HSE06 on r²SCAN geometries predicts that an O atom (bonded to 1 Ga and 2 Zn; to 1 Ga and 3 Zn without the defect; 2.80 Å from the defect) at an O vacancy holding one H (charge -1; as H on metal; the missing O was bonded to 2 Ga and 1 Zn; nearest metals Zn at 1.8 Å, Ga at 1.8 Å, Ga at 2.4 Å, Ga at 3.0 Å and Ga at 3.2 Å) in amorphous GaZnO_x (Ga/Zn = 2/1) (remark: such values missed their lab check; a learned potential made the glass; it may ionize in a larger cell; metals trap two of the electrons) has an electric quadrupole coupling constant C_Q of the O-17 nucleus of 4.25 MHz. DFT-r2SCAN predicts that Pd diffusion along the Σ5 (310)[001] symmetric tilt grain boundary in fcc Rh (remark: this method missed its lab check) has a diffusion barrier of the Pd_RhV_Rh pair along [001] of 1.15 eV and a diffusion barrier of the Pd_RhV_Rh pair along [1-30] of 1.16 eV. DFT-r2SCAN predicts that an O atom (bonded to 3 Zn; 3.45 Å from the defect) at an O vacancy holding two H (charge +2; as one H on metal and a hydroxyl; the missing O was bonded to 2 Ga and 1 Zn; nearest metals Ga at 1.8 Å, Ga at 1.9 Å, Zn at 2.6 Å, Zn at 3.2 Å and Ga at 3.4 Å) in amorphous multicomponent oxide with In, Ga and Zn cations in a mole ratio of 1:3:6 (remark: such values missed their lab check; a learned potential made the glass) has an electric quadrupole coupling constant C_Q of the O-17 nucleus of 3.90 MHz and an asymmetry ηQ of the quadrupole coupling tensor of 0.45. harmonic transition-state theory on rev-vdW-DF2 predicts that the reaction Ru(CH2CHCH2)2(cod)* → Ru(CH2CHCH2)(cod)* + CH2CHCH2* on Ru(0001) precovered with 10.1 H per nm² (1.59 nm² cell, cod: 1,5-cyclooctadiene) (remark: this method missed its lab check on clean surfaces' barriers; the search may have missed a lower arrangement of the layer; may be too fast, as any rise to the separated fragments isn't counted) has a log10 of the forward rate coefficient in s⁻¹ at 200 °C of 7.0, a log10 of the forward rate coefficient in s⁻¹ at 300 °C of 8.1 and a log10 of the forward rate coefficient in s⁻¹ at 400 °C of 8.8. DFT-r2SCAN gives an H atom (neighbours Zn at 1.91 Å (which has 4 O), In at 2.01 Å (6 O), Zn at 2.06 Å (4 O); nearest O at 2.59 and 2.62 Å) at interstitial H (charge -1; as H on metal; nearest metals Zn at 1.9 Å, In at 2.0 Å, Zn at 2.1 Å, Zn at 2.8 Å and In at 3.3 Å) in amorphous InZnO_x (In/Zn = 2/1) (remark: such values missed their lab check, which had only other elements; a learned potential made the glass; usually not the lowest form at this charge) a ²H quadrupolar coupling constant (C_Q) of 0.019 MHz and an asymmetry ηQ of the quadrupole coupling tensor of 0.65. DFT-r2SCAN predicts that Re_Al in α-AlF₃ (remark: this charge state isn't settled) has a shortest Re–F bond length, q = 0 of 2.01 Å, an off-center displacement of Re (charge state 0) of 0.00 Å, a shortest Re–F bond length, q = -1 of 2.09 Å, an off-center displacement of Re (charge state -1) of 0.00 Å, a shortest Re–F bond length, q = -2 of 1.95 Å and an off-center displacement of Re (charge state -2) of 1.04 Å. HSE06 ΔSCF on r²SCAN geometries predicts that the nearest metal to an H on metal at an O vacancy holding one H (charge -1; with two electrons trapped on metals) in amorphous multicomponent oxide with In, Ga and Zn cations in a mole ratio of 2:1:2 (remark: not checked against measurements; a learned potential made the glass; most sites may ionize in a larger cell; some sites include a lasting rearrangement of the glass; most sites are probably less stable than at charge +1) has a 1σ of the Ga 2p CLS (N = 7 sites with Ga as that atom) of 0.22 eV. rev-vdW-DF2 gives the reaction H2* + I* → HI* + H* on Si-terminated ZrSi2(021) (axes c < a < b) (remark: not checked against measurements) an energy of reaction with all species adsorbed separately of 0.99 eV.